Simulation summary

| Compound | Space group | System | Method | Remark | Energy of NH3's fragments side by side in r2SCAN [eV] |
|---|---|---|---|---|---|
| cubic LuNi4Sn(100) surface | #216 | - | DFT-r2SCAN | on (100), nearest to Ni | -1.59 |
| triclinic La22YThOTe46(001) surface | #1 | - | DFT-r2SCAN | on the OTe11 side of (001), N next to Th, H to O | -0.95 |
| tetragonal Li2GaAlGe2(112) surface | #115 | - | DFT-r2SCAN | on (112), N next to Al and Li, H to Ge | -1.61 |
| rhombohedral Nd5NSe4(10-110) surface | #166 | - | DFT-r2SCAN | on (1 0 −1 10), N next to Nd, H to N | -1.61 |
| monoclinic La24OTe45I(001) surface | #8 | - | DFT-r2SCAN | on the OTe10I side of (001), N next to La, H to O | -0.64 |
| GdFeO3-type PrTiO3(100) surface | - | - | DFT-r2SCAN | on (100), N next to Pr and Ti, H to O | -1.20 |
| trigonal SrCaLaIn5As6(11-20) surface | #156 | - | DFT-r2SCAN | on (11−20), N next to Ca and La, H to As and La | -1.11 |
| tetragonal Ba4Zn2O(001) surface | #139 | - | DFT-r2SCAN | on (001), next to Ba and Zn | -1.10 |
| tetragonal Ba4SrGe3(112) surface | #140 | - | DFT-r2SCAN | on (112), N next to Ba and Sr, H to Ba and Ge | -1.51 |
| tetragonal Y4GaThS4(310) surface | #87 | - | DFT-r2SCAN | on (310), N next to Th, H to Ga, Th and Y | -1.19 |
| hexagonal Ba5As3(0001) surface | #193 | - | DFT-r2SCAN | on (0001), N next to Ba, H to As | -0.48 |
| CrB-type ScSi(010) surface | #63 | - | DFT-r2SCAN | on (010), nearest to Sc | -1.17 |
| tetragonal UCr4C4(130) surface | #87 | - | DFT-r2SCAN | on (130), N next to U, H to C | -0.95 |
| TiNi14Si | P4/mmm | (101) surface | DFT-r2SCAN | on the TiNi7 side of (101), N next to Ti, H to Ni | -1.51 |
| tetragonal Li4CaO(001) surface | #129 | - | DFT-r2SCAN | on the CaO side of (001), N next to Ca, H to O | -0.15 |
| MgHfBi2 | P-3m1 | (10-11) surface | DFT-r2SCAN | on (10−11), N next to Hf and Mg, H to Hf | -1.03 |
| orthorhombic LiSrAs(210) surface | #62 | - | DFT-r2SCAN | on (210), N next to Li and Sr, H to As | -1.08 |